Simulation summary

bixbyite diindium trioxide in Ia-3, Pb incorporated on the In sublattice (PbIn), C2-symmetric In site, charge +1, no free-carrier scattering by HSE06 (partly with r²SCAN force constants) + T-matrix and Boltzmann transport (remark: the same calculation in r2SCAN missed its lab check on dopants that give free carriers; the defect's scattering is probably a little low) => defect density required to reduce the lattice thermal conductivity by 10% at room temperature 1.5e+20 per cm³